First-principles data

According to DFT-HSE06, Al4CuNiEu2 in Pm has a calculated band gap of 0.00 eV.
According to DFT-HSE06, ordered CdS0.75Se0.25 in C2/m has a calculated band gap of 0.78 eV.
According to PBEsol+D3(BJ), RbO4Br in Pnma has a calculated band gap of 3.80 eV.
According to DFT-HSE06, Zn3AuAgRh in I4/mmm has a calculated band gap of 0.00 eV.